Task: estimate the r²SCAN result for CsNb18C9O6 in P-31m.
Answer: surface energy weighted by Wulff facet area fractions 0.67 J/m2, area fraction of the dominant facet family in the Wulff shape 76 %, equilibrium crystal shape (ECS) flatness 6.45, elongation of the equilibrium morphology 1, Wulff shape sphericity Ψ 0.54 and formation energy at a particle size of 5 nm -1.075 eV atom⁻¹

Q: What does r2SCAN+rVV10 give for BC8 Sn (remark: with most of the surface rearranged)?
A: The surface energy weighted by Wulff facet area fractions is 0.62 J/m2, the area fraction of the dominant facet family in the Wulff shape is 50 %, the equilibrium crystal shape (ECS) flatness is 1, the elongation of the equilibrium morphology is 1, the Wulff shape sphericity Ψ is 0.97 and the formation energy at a particle size of 5 nm is 0.228 eV atom⁻¹.
In the lab, Sn (phase not stated) shows a mean surface energy of 0.685 J/m² (at high temperature, zero creep).

Task: estimate the r²SCAN result for A15 Ta3Au.
Answer: surface energy weighted by Wulff facet area fractions 2.46 J/m2, equilibrium crystal shape (ECS) flatness 1, elongation of the equilibrium morphology 1, Wulff shape sphericity Ψ 0.97 and formation energy at a particle size of 5 nm 0.275 eV atom⁻¹

Q: What does r2SCAN+rVV10 give for CsAg4Cd5 in P4/nmm, no. 129?
A: The surface energy weighted by Wulff facet area fractions is 0.32 J/m2, the area fraction of the dominant facet family in the Wulff shape is 65 %, the equilibrium crystal shape (ECS) flatness is 3.91, the elongation of the equilibrium morphology is 1, the Wulff shape sphericity Ψ is 0.69 and the formation energy at a particle size of 5 nm is 0.069 eV atom⁻¹.

Task: estimate the r2SCAN+rVV10 result for TlGd4Al3Nb2O16 in P21/c.
Answer: surface energy weighted by Wulff facet area fractions 0.72 J/m2, area fraction of the dominant facet family in the Wulff shape 71 %, equilibrium crystal shape (ECS) flatness 4.3, elongation of the equilibrium morphology 1.02, Wulff shape sphericity Ψ 0.64 and formation energy at a particle size of 5 nm -3.241 eV atom⁻¹

Q: What does r2SCAN+rVV10 give for Hf5Tl2Te2 in I4/mmm, no. 139?
A: The surface energy weighted by Wulff facet area fractions is 0.74 J/m2, the area fraction of the dominant facet family in the Wulff shape is 61 %, the equilibrium crystal shape (ECS) flatness is 3.1, the elongation of the equilibrium morphology is 1, the Wulff shape sphericity Ψ is 0.74 and the formation energy at a particle size of 5 nm is -0.158 eV atom⁻¹.

Q: What does r²SCAN give for WIr4Bi in I4/mmm?
A: The surface energy weighted by Wulff facet area fractions is 0.47 J/m2, the area fraction of the dominant facet family in the Wulff shape is 85 %, the equilibrium crystal shape (ECS) flatness is 11.85, the elongation of the equilibrium morphology is 1 and the Wulff shape sphericity Ψ is 0.41.

Task: estimate the r²SCAN result for BaHf2TiN4 in R-3m, no. 166.
Answer: surface energy weighted by Wulff facet area fractions 0.84 J/m2, area fraction of the dominant facet family in the Wulff shape 43 %, equilibrium crystal shape (ECS) flatness 1.86, elongation of the equilibrium morphology 1, Wulff shape sphericity Ψ 0.81 and formation energy at a particle size of 5 nm -1.546 eV atom⁻¹

Q: What does r²SCAN give for HfTi2O6 in Fddd?
A: The surface energy weighted by Wulff facet area fractions is 0.78 J/m2, the area fraction of the dominant facet family in the Wulff shape is 85 %, the equilibrium crystal shape (ECS) flatness is 1.01, the elongation of the equilibrium morphology is 1.2, the Wulff shape sphericity Ψ is 0.88 and the formation energy at a particle size of 5 nm is -3.367 eV atom⁻¹.

Q: What does r2SCAN+rVV10 give for KAlTi2N4 in R-3m, no. 166?
A: The surface energy weighted by Wulff facet area fractions is 1.11 J/m2, the area fraction of the dominant facet family in the Wulff shape is 67 %, the equilibrium crystal shape (ECS) flatness is 1.37, the elongation of the equilibrium morphology is 1, the Wulff shape sphericity Ψ is 0.84 and the formation energy at a particle size of 5 nm is -1.350 eV atom⁻¹.

Task: estimate the r2SCAN+rVV10 result for HgInP2 in P-4m2, no. 115 (face: (0 0 1)).
Answer: surface energy weighted by Wulff facet area fractions 0.48 J/m2, area fraction of the dominant facet family in the Wulff shape 43 %, equilibrium crystal shape (ECS) flatness 1, elongation of the equilibrium morphology 1.07, Wulff shape sphericity Ψ 0.97 and formation energy at a particle size of 5 nm 0.158 eV atom⁻¹

Task: estimate the r²SCAN result for ZnSc3GaAl2O10 in P2/m, no. 10.
Answer: surface energy weighted by Wulff facet area fractions 0.70 J/m2, area fraction of the dominant facet family in the Wulff shape 64 %, equilibrium crystal shape (ECS) flatness 3.28, elongation of the equilibrium morphology 1.04, Wulff shape sphericity Ψ 0.70 and formation energy at a particle size of 5 nm -3.080 eV atom⁻¹

Task: estimate the r²SCAN result for Cu3Au-type TiPt3.
Answer: surface energy weighted by Wulff facet area fractions 1.92 J/m2, equilibrium crystal shape (ECS) flatness 1, elongation of the equilibrium morphology 1, Wulff shape sphericity Ψ 0.90 and formation energy at a particle size of 5 nm -0.676 eV atom⁻¹

Q: What does r2SCAN+rVV10 give for Ba7Ti4O15 in I4/mmm, no. 139?
A: The surface energy weighted by Wulff facet area fractions is 0.87 J/m2, the area fraction of the dominant facet family in the Wulff shape is 50 % and the elongation of the equilibrium morphology is 1.

Q: What does r²SCAN give for VW4Sb in P4/nmm, no. 129?
A: The surface energy weighted by Wulff facet area fractions is 0.40 J/m2, the area fraction of the dominant facet family in the Wulff shape is 88 %, the equilibrium crystal shape (ECS) flatness is 15.09, the elongation of the equilibrium morphology is 1 and the Wulff shape sphericity Ψ is 0.35.

Q: What does r2SCAN+rVV10 give for Nb3Mo2In2B5 in Cmcm?
A: The surface energy weighted by Wulff facet area fractions is 1.52 J/m2, the area fraction of the dominant facet family in the Wulff shape is 59 %, the equilibrium crystal shape (ECS) flatness is 2.85, the elongation of the equilibrium morphology is 1.09, the Wulff shape sphericity Ψ is 0.75 and the formation energy at a particle size of 5 nm is -0.388 eV atom⁻¹.

Task: estimate the r2SCAN+rVV10 result for NaSn2As2 in R-3m, no. 166.
Answer: surface energy weighted by Wulff facet area fractions 0.61 J/m2, area fraction of the dominant facet family in the Wulff shape 34 %, equilibrium crystal shape (ECS) flatness 1.11, elongation of the equilibrium morphology 1, Wulff shape sphericity Ψ 0.94 and formation energy at a particle size of 5 nm -0.200 eV atom⁻¹

Task: estimate the r²SCAN result for Ti4WC4 in I4/m, no. 87 (face: (0 0 1)).
Answer: surface energy weighted by Wulff facet area fractions 1.97 J/m2, area fraction of the dominant facet family in the Wulff shape 63 %, equilibrium crystal shape (ECS) flatness 1.14, elongation of the equilibrium morphology 1, Wulff shape sphericity Ψ 0.82 and formation energy at a particle size of 5 nm -0.596 eV atom⁻¹